DFT results

Calculations on ceria (cerium dioxide) [Fm3̄m] with DFT-r2SCAN yield a density ρ of 7.11 g/cm^3, an energy above the convex hull of competing phases of -129 meV per atom and a cohesive energy of the solid of 6.94 eV atom⁻¹. In experiments on it, the density is 7.3 g/cm³ (approximate). With DFT-r2SCAN, we obtain for orthorhombic Ca₂Al₂O₅ (dicalcium aluminate) [Ima2] a density ρ of 3.50 g/cm^3, an energy above the convex hull of competing phases of -2 meV per atom and a cohesive energy of the solid of 6.15 eV atom⁻¹. Experimentally, Ca2Al2O5 (Ima2) has a density of 3.481 g/cm³ (X-ray density). Calculations on trigonal V₂CH₂ [P3̄m1] with DFT-PBEsol yield a density ρ of 5.37 g/cm^3 and a density of states at the Fermi level of 0.53 per eV per atom. Calculations on AgSb3 [R-3m] with r2SCAN+rVV10 yield a density ρ of 7.59 g/cm^3, an energy above the convex hull of competing phases of 110 meV per atom, a cohesive energy of the solid of 2.78 eV atom⁻¹ and a density of states at the Fermi level of 0.48 per eV per atom. Calculations on Ac2SnO [P4/nmm] with r2SCAN+rVV10 yield a density ρ of 8.32 g/cm^3, an energy above the convex hull of competing phases of 8 meV per atom, a cohesive energy of the solid of 5.53 eV atom⁻¹ and a density of states at the Fermi level of 0.18 per eV per atom. Calculations on BaCaSn6 [P4/mmm] with DFT (LDA) yield a density ρ of 6.95 g/cm^3, an energy above the convex hull of competing phases of 39 meV per atom and a density of states at the Fermi level of 0.25 per eV per atom. Calculations on hexagonal W₂Be₂C₃ [P6₃/mmc] with DFT-HSE06 yield a density ρ of 11.61 g/cm^3 and an energy above the convex hull of competing phases of 13 meV per atom. Calculations on orthorhombic CsZn₂SnP₃ [Ama2] with DFT-r2SCAN yield a density ρ of 4.63 g/cm^3 and a cohesive energy of the solid of 2.82 eV atom⁻¹. Calculations on cubic Ru₂VIn [Fm3̄m] with r2SCAN+rVV10 yield a density ρ of 10.41 g/cm^3, an energy above the convex hull of competing phases of 50 meV per atom and a cohesive energy of the solid of 5.48 eV atom⁻¹. With DFT-r2SCAN, we obtain for rhombohedral Re₄Al₃ [R3̄] a density ρ of 13.86 g/cm^3, an energy above the convex hull of competing phases of 301 meV per atom, a cohesive energy of the solid of 5.88 eV atom⁻¹ and a density of states at the Fermi level of 0.83 per eV per atom. With DFT-r2SCAN, we obtain for Mg4Cd2SeS5 [P3m1] a density ρ of 3.22 g/cm^3, an energy above the convex hull of competing phases of 28 meV per atom and a cohesive energy of the solid of 3.54 eV atom⁻¹. With DFT-r2SCAN, we obtain for BaSr2BiF4 [P4mm] a density ρ of 5.59 g/cm^3, an energy above the convex hull of competing phases of 27 meV per atom, a cohesive energy of the solid of 4.84 eV atom⁻¹ and a density of states at the Fermi level of 0.10 per eV per atom. With DFT-r2SCAN, we obtain for Y2IrO6 [P21/c] a density ρ of 6.60 g/cm^3, an energy above the convex hull of competing phases of 38 meV per atom and a cohesive energy of the solid of 6.07 eV atom⁻¹. With DFT-r2SCAN, we obtain for AuCu3-type ScGa₃ a density ρ of 6.25 g/cm^3, an energy above the convex hull of competing phases of -45 meV per atom, a cohesive energy of the solid of 3.65 eV atom⁻¹ and a density of states at the Fermi level of 0.43 per eV per atom. Calculations on monoclinic Y₄Cr₂NbSbO₁₄ [C2/m] with r2SCAN+U yield a density ρ of 5.64 g/cm^3 and an energy above the convex hull of competing phases of 34 meV per atom. Calculations on tetragonal RbZn₂Sb₂ [I4/mmm] with DFT-r2SCAN yield a density ρ of 5.27 g/cm^3, an energy above the convex hull of competing phases of -3 meV per atom, a cohesive energy of the solid of 2.10 eV atom⁻¹ and a density of states at the Fermi level of 0.21 per eV per atom. With DFT-r2SCAN, we obtain for cubic Pr₄OsTl [F4̄3m] a density ρ of 8.93 g/cm^3, an energy above the convex hull of competing phases of 21 meV per atom and a density of states at the Fermi level of 0.63 per eV per atom. With DFT-r2SCAN, we obtain for MgHf4TiCo5Sb5Te [P3m1] a density ρ of 9.37 g/cm^3, an energy above the convex hull of competing phases of 93 meV per atom and a cohesive energy of the solid of 4.78 eV atom⁻¹. Calculations on monoclinic LiVO3 [C2/c] with DFT-r2SCAN yield a density ρ of 3.03 g/cm^3, an energy above the convex hull of competing phases of -4 meV per atom and a cohesive energy of the solid of 5.48 eV atom⁻¹. As measured, it has a density of 3.005 g/cm³ (single crystal, Archimedes). With DFT-r2SCAN, we obtain for hexagonal MoN₂ (molybdenum dinitride) [P6̄m2] a density ρ of 7.26 g/cm^3, an energy above the convex hull of competing phases of 41 meV per atom and a cohesive energy of the solid of 5.47 eV atom⁻¹. With DFT-r2SCAN, we obtain for cubic Zr₃Ta₃C [Fd3̄m] a density ρ of 10.72 g/cm^3, an energy above the convex hull of competing phases of 124 meV per atom, a cohesive energy of the solid of 7.13 eV atom⁻¹ and a density of states at the Fermi level of 1.21 per eV per atom. Calculations on monoclinic Ca₇Ti₃Ta₅N₁₅ [P2/m] with DFT-r2SCAN yield a density ρ of 7.26 g/cm^3, a cohesive energy of the solid of 6.20 eV atom⁻¹ and a density of states at the Fermi level of 0.266 per eV per atom. With DFT-r2SCAN, we obtain for trigonal SrGe₃Si₄ [P3̄m1] a density ρ of 3.86 g/cm^3, an energy above the convex hull of competing phases of 42 meV per atom, a cohesive energy of the solid of 4.19 eV atom⁻¹ and a density of states at the Fermi level of 0.03 per eV per atom. Calculations on rhombohedral Ca₂Zr₂N₃ [R3̄m] with optB86b-vdW yield a density ρ of 4.66 g/cm^3, an energy above the convex hull of competing phases of 31 meV per atom and a density of states at the Fermi level of 0.31 per eV per atom. With DFT-r2SCAN, we obtain for tetragonal AcNiGe₂Si [I4mm] a density ρ of 7.98 g/cm^3, an energy above the convex hull of competing phases of 32 meV per atom, a cohesive energy of the solid of 4.70 eV atom⁻¹ and a density of states at the Fermi level of 0.22 per eV per atom. Calculations on orthorhombic Ca₅Al₂P₆ [Pbam] with DFT-r2SCAN yield a density ρ of 2.56 g/cm^3, an energy above the convex hull of competing phases of 12 meV per atom and a cohesive energy of the solid of 4.13 eV atom⁻¹. Calculations on trigonal Na₂Sr₂N [P3̄m1] with r2SCAN+rVV10 yield a density ρ of 2.37 g/cm^3, an energy above the convex hull of competing phases of 11 meV per atom, a cohesive energy of the solid of 2.61 eV atom⁻¹ and a density of states at the Fermi level of 0.38 per eV per atom. Calculations on hexagonal LaNb₃O₆ [P6̄2m] with DFT-r2SCAN yield a density ρ of 6.26 g/cm^3 and a cohesive energy of the solid of 7.02 eV atom⁻¹. Calculations on Sc5Ge3 [P63/mcm] with DFT-r2SCAN yield a density ρ of 4.57 g/cm^3, an energy above the convex hull of competing phases of -107 meV per atom, a cohesive energy of the solid of 4.89 eV atom⁻¹ and a density of states at the Fermi level of 0.55 per eV per atom. Calculations on AgSbTe2 [P-421m] with r2SCAN+rVV10 yield a density ρ of 6.55 g/cm^3, an energy above the convex hull of competing phases of 61 meV per atom and a cohesive energy of the solid of 2.77 eV atom⁻¹. Measurements on AgSbTe2 (Fm-3m) find a density of 7.12 g/cm³ (composition may be Ag19Sb29Te52). With DFT-r2SCAN, we obtain for CaLaCoPtO6 [Pc] a density ρ of 7.64 g/cm^3 and an energy above the convex hull of competing phases of 51 meV per atom. With r2SCAN+rVV10, we obtain for TiNb2O [C2] a density ρ of 7.30 g/cm^3, a cohesive energy of the solid of 6.71 eV atom⁻¹ and a density of states at the Fermi level of 0.738 per eV per atom.